{"compound": "wurtzite GaN", "space_group": "P63mc", "system": "Ca on Ga's site next to a vacancy of Ga, net spin 1 μB at charge -1 and 2 μB at charge -2, in a metastable form at charge -1", "method": "hybrid DFT (HSE06)", "remark": "may be a broken-symmetry spin state; one charge is never the lowest (negative U); the pair isn't bound at some charges", "transition level ε(−1/−2) measured from the VBM [eV]": 1.62, "transition level ε(−1/−2) measured down from the CBM [eV]": 1.60}
{"compound": "α-Al₂O₃", "space_group": "No. 167", "system": "Hf replacing Al paired with Zn replacing Al, ground-state configuration in each charge state", "method": "DFT (r2SCAN)", "remark": "its two charges lie on unlike sites or axes; not checked against measurements", "transition level ε(0/−1) measured from the VBM [eV]": 6.54, "rate of change with pressure of ET − EV for the (0/-1) level [meV/GPa]": 11, "pressure coefficient of EC − ε(0/-1) [meV/GPa]": 39}
{"compound": "AlN", "system": "Be replacing Al paired with an Al vacancy, ground-state configuration in each charge state", "method": "hybrid DFT (HSE06)", "remark": "the spin is unsure; the pair may not be bound; not checked against measurements", "transition level ε(−1/−2) measured from the VBM [eV]": 2.28, "rate of change with pressure of ET − EV for the (-1/-2) level [meV/GPa]": 8, "pressure coefficient of EC − ε(-1/-2) [meV/GPa]": 36}
{"compound": "triclinic ordered GeSe₀.₂₅S₀.₇₅", "space_group": "No. 2", "system": "Li replacing Ge, ordered-alloy cell, site 2i, S coordination number 3, mean interatomic distance to these S atoms 2.44 Å", "method": "DD-RSH-CAM + a hydrogenic model with r²SCAN's band mass", "remark": "this method missed its lab check", "transition level ε(0/−1) measured from the VBM [eV]": 0.04, "transition level ε(0/−1) measured down from the CBM [eV]": 1.53}
{"compound": "wurtzite ZnO", "space_group": "P63mc", "system": "P on O's site, net spin 1 μB at charge +4 and 0 μB at charge +3", "method": "hybrid DFT (HSE06)", "remark": "it has rearranged away from the named sites; one charge is never the lowest (negative U); the same atoms are lower as another defect; an unsure charge correction", "transition level ε(+4/+3) measured from the VBM [eV]": 0.84, "transition level ε(+4/+3) measured down from the CBM [eV]": 1.71}
{"compound": "rutile GeO2", "space_group": "P42/mnm", "system": "H on O's site", "method": "DD-RSH-CAM + a hydrogenic model with r²SCAN's band mass", "remark": "the host's gap may be too wide; this method missed its lab check", "transition level ε(+1/0) measured from the VBM [eV]": 5.17, "transition level ε(+1/0) measured down from the CBM [eV]": 0.02}
{"compound": "monoclinic HfO2", "space_group": "P21/c", "system": "Al on Hf's site next to interstitial Cu, in its lowest form at each charge", "method": "DD-r²SCAN", "remark": "not checked against measurements", "transition level ε(+1/0) measured from the VBM [eV]": 3.49, "rate of change with pressure of ET − EV for the (+1/0) level [meV/GPa]": 5, "pressure coefficient of EC − ε(+1/0) [meV/GPa]": 3}
{"compound": "A-type La₂O₃", "system": "C replacing La, spin-polarized, total moment 3 μB at charge state +4 and 2 μB at charge state +3, not the lowest-energy structure but a metastable one at charge state +3", "method": "DFT (r2SCAN)", "remark": "it has rearranged away from the named sites; the same atoms are lower as another defect; the spin is unsure; one charge would lose its carrier to a band; the host itself traps this carrier about as well; this method missed its lab check", "transition level ε(+4/+3) measured from the VBM [eV]": -0.20, "transition level ε(+4/+3) measured down from the CBM [eV]": 4.43}
{"compound": "CaF2", "space_group": "Fm-3m", "system": "interstitial F, net spin 1 μB at charge 0 and 0 μB at charge -1", "method": "HISS", "remark": "this method missed its lab check", "transition level ε(0/−1) measured from the VBM [eV]": 2.56, "transition level ε(0/−1) measured down from the CBM [eV]": 8.04}
{"compound": "cubic BN", "space_group": "No. 216", "system": "C replacing N paired with Mg replacing B, ground-state configuration in each charge state", "method": "hybrid DFT (HSE06)", "remark": "not checked against measurements", "transition level ε(0/−1) measured from the VBM [eV]": 1.63, "rate of change with pressure of ET − EV for the (0/-1) level [meV/GPa]": 5, "pressure coefficient of EC − ε(0/-1) [meV/GPa]": -2}
{"compound": "monoclinic As₂Te₃", "system": "Ca replacing As, 4i Wyckoff site, 3 Te neighbours, mean distance 2.67 Å", "method": "r²SCAN+rVV10 with HSE06 band edges", "remark": "spin-orbit coupling matters here, and is left out; a charge may not be stable; this method missed its lab check", "transition level ε(+1/−1) measured from the VBM [eV]": 0.04, "transition level ε(+1/−1) measured down from the CBM [eV]": 0.72}
{"compound": "rhombohedral AlLaO₃", "space_group": "No. 167", "system": "Mg replacing Al paired with an O vacancy, ground-state configuration in each charge state", "method": "hybrid DFT (HSE06)", "remark": "not checked against measurements", "transition level ε(+1/0) measured from the VBM [eV]": 3.65}
{"compound": "cubic ordered AlSb₀.₇₅As₀.₂₅", "space_group": "No. 215", "system": "Hf replacing Al, ordered alloy", "method": "DD-RSH-CAM", "remark": "spin-orbit coupling matters here, and is left out; less sure for a partly filled d or f shell; this method missed its lab check", "transition level ε(+1/0) measured from the VBM [eV]": 1.12, "transition level ε(+1/0) measured down from the CBM [eV]": 0.36}
{"compound": "4H-SiC", "system": "P interstitial", "method": "hybrid DFT (HSE06)", "remark": "a lower state may be missing; the guest may have taken a host atom's site; an unsure finite-size correction; the host's gap may be too narrow; this method missed its lab check", "transition level ε(+5/+3) measured from the VBM [eV]": 0.48, "transition level ε(+5/+3) measured down from the CBM [eV]": 2.66}
{"compound": "InAlP2", "space_group": "P-4m2", "system": "Ti on In's site", "method": "hybrid DFT (HSE06)", "remark": "less sure for a partly filled d or f shell; this method missed its lab check", "transition level ε(+1/0) measured from the VBM [eV]": 0.62, "transition level ε(+1/0) measured down from the CBM [eV]": 1.64, "transition level ε(0/−1) measured from the VBM [eV]": 1.79, "transition level ε(0/−1) measured down from the CBM [eV]": 0.47}
{"compound": "a-SiO₂ of ordinary density, built by bond switching, containing one interstitial Ag atom", "system": "mean of per-cell minimum-energy sites", "method": "r²SCAN+rVV10 on r²SCAN geometries", "remark": "not checked against measurements; the glass is a bond-switching model; inside a band", "transition level ε(+2/+1) measured from the VBM [eV]": -0.85}
{"compound": "Nb on W's site beside P on S's site in free-standing monolayer 2H-WS₂", "method": "r²SCAN+rVV10+SOC", "remark": "such values missed their lab check", "transition level ε(0/−1) measured from the VBM [eV]": 0.43, "transition level ε(0/−1) measured down from the CBM [eV]": 1.28, "ε(0/-1) vs. vacuum [eV]": -5.29, "transition level ε(−1/−2) measured from the VBM [eV]": 1.52, "transition level ε(−1/−2) measured down from the CBM [eV]": 0.19, "ε(-1/-2) vs. vacuum [eV]": -4.20}
{"compound": "ferroelectric TaLiO₃", "space_group": "No. 161", "system": "P replacing Ta", "method": "DD-RSH-CAM", "remark": "the carriers may be the host's own; a charge may not be stable", "transition level ε(+4/+2) measured from the VBM [eV]": 2.57, "transition level ε(+4/+2) measured down from the CBM [eV]": 3.97}
{"compound": "ordered Hf₀.₅Zr₀.₅O₂", "space_group": "No. 7", "system": "Sc replacing Hf paired with an O vacancy, O site, 2 Hf + 2 Zr neighbours at a mean 2.19 Å, net moment 1 μB at charge -2 and 0 μB at charge -3, metastable form at charge -3", "method": "HISS", "remark": "the pair isn't bound at some charges; the host itself traps this carrier about as well; this method missed its lab check", "transition level ε(−2/−3) measured from the VBM [eV]": 6.31, "transition level ε(−2/−3) measured down from the CBM [eV]": 0.19}
{"compound": "GaP", "system": "Bi replacing P", "method": "DD-RSH-CAM", "remark": "spin-orbit coupling matters here, and is left out", "transition level ε(+1/0) measured from the VBM [eV]": 0.24, "transition level ε(+1/0) measured down from the CBM [eV]": 2.07, "lab value": "GaP (F-43m): defect level above the valence band = 0.05 eV (for Bi, isoelectronic donor, Bi on P site)"}
{"compound": "Cl adatom, Se side, on free-standing monolayer Janus 2H-MoSSe", "method": "hybrid DFT (HSE06)", "remark": "such values missed their lab check", "transition level ε(0/−1) measured from the VBM [eV]": 0.92, "transition level ε(0/−1) measured down from the CBM [eV]": 1.18, "ε(0/-1) vs. vacuum [eV]": -5.15}
{"compound": "bixbyite Y₂O₃", "system": "Al replacing Y paired with Si replacing Y, ground-state configuration in each charge state", "method": "DFT (r2SCAN)", "remark": "its two charges lie on unlike sites or axes; not checked against measurements", "transition level ε(+1/−1) measured from the VBM [eV]": 4.06, "rate of change with pressure of ET − EV for the (+1/-1) level [meV/GPa]": 54, "pressure coefficient of EC − ε(+1/-1) [meV/GPa]": -27}
{"compound": "monoclinic Al₇BN₈", "space_group": "No. 8", "system": "C replacing Al, chemically ordered alloy, 4b site, 4 N neighbors, mean bond length 1.90 Å", "method": "DD-RSH-CAM", "remark": "a charge may not be stable; an unsure finite-size correction; the carriers may be the host's own; this method missed its lab check", "transition level ε(−3/−5) measured from the VBM [eV]": 5.86, "transition level ε(−3/−5) measured down from the CBM [eV]": 0.04}
{"compound": "excess Rh atom in non-crystalline CaMgSi₂O₆", "system": "mean of per-cell minimum-energy sites", "method": "DFT (r2SCAN)", "remark": "not checked against measurements; a learned potential made the glass", "transition level ε(+3/+2) measured from the VBM [eV]": 1.27, "transition level ε(+2/+1) measured from the VBM [eV]": 1.98, "transition level ε(+1/0) measured from the VBM [eV]": 2.66, "transition level ε(0/−1) measured from the VBM [eV]": 2.90}
{"compound": "cubic ordered Mg₀.₂₅Zn₀.₇₅Se", "space_group": "No. 215", "system": "Zr replacing Mg, ordered alloy", "method": "DD-RSH-CAM", "remark": "less sure for a partly filled d or f shell", "transition level ε(+2/+1) measured from the VBM [eV]": 1.80, "transition level ε(+2/+1) measured down from the CBM [eV]": 1.58, "transition level ε(+1/0) measured from the VBM [eV]": 2.77, "transition level ε(+1/0) measured down from the CBM [eV]": 0.61}
{"compound": "orthorhombic ordered Mg₀.₅Zn₀.₅O", "space_group": "No. 26", "system": "Bi replacing Zn, ordered alloy", "method": "G0W0 from r²SCAN + r²SCAN relaxation energies", "remark": "spin-orbit coupling matters here, and is left out; a charge may not be stable; an unsure finite-size correction; the host's gap may be too narrow; not converged with the cell's size; not checked against measurements", "transition level ε(+3/+2) measured from the VBM [eV]": 0.38}
{"compound": "rhombohedral Bi2Te3", "space_group": "R-3m", "system": "interstitial Au", "method": "hybrid DFT (HSE06)", "remark": "a lower state may be missing; spin-orbit coupling matters here, and is left out; less sure for a partly filled d or f shell; a charge may not be stable; this method missed its lab check", "transition level ε(+3/+1) measured from the VBM [eV]": 0.01, "transition level ε(+3/+1) measured down from the CBM [eV]": 0.86}
{"compound": "zinc blende ZnS", "space_group": "No. 216", "system": "C interstitial", "method": "G0W0 from r²SCAN + r²SCAN relaxation energies", "remark": "a lower state may be missing; an unsure finite-size correction; a charge may not be stable; the host's gap may be too narrow; not converged with the cell's size; not checked against measurements", "transition level ε(+3/+2) measured from the VBM [eV]": 0.39}
{"compound": "2H-MoS2", "space_group": "P63/mmc", "system": "Ag on Mo's site", "method": "DD-RSH-CAM", "remark": "less sure for a partly filled d or f shell; a charge may not be stable", "transition level ε(−1/−2) measured from the VBM [eV]": 1.08, "transition level ε(−1/−2) measured down from the CBM [eV]": 0.30}
{"compound": "InP", "system": "Ag replacing In, spin-polarized, total moment 1 μB at charge state -1 and 0 μB at charge state -2", "method": "hybrid DFT (HSE06)", "transition level ε(−1/−2) measured from the VBM [eV]": 0.64, "transition level ε(−1/−2) measured down from the CBM [eV]": 0.71}
{"compound": "sinoite (Si₂N₂O)", "system": "C replacing N paired with P replacing Si, ground-state configuration in each charge state", "method": "hybrid DFT (HSE06)", "remark": "the pair may not be bound; not checked against measurements", "transition level ε(0/−2) measured from the VBM [eV]": 5.63, "rate of change with pressure of ET − EV for the (0/-2) level [meV/GPa]": 47, "pressure coefficient of EC − ε(0/-2) [meV/GPa]": 11}
{"compound": "Re atom at an interstitial site inside a suspended 2H-WSe₂ monolayer", "method": "rev-vdW-DF2", "remark": "the same atoms are lower as another defect; its charges may be different centres; such values missed their lab check", "transition level ε(+2/+1) measured from the VBM [eV]": -0.54, "transition level ε(+2/+1) measured down from the CBM [eV]": 2.14, "ε(+2/+1) vs. vacuum [eV]": -5.85, "transition level ε(+1/0) measured from the VBM [eV]": 0.44, "transition level ε(+1/0) measured down from the CBM [eV]": 1.16, "ε(+1/0) vs. vacuum [eV]": -4.87}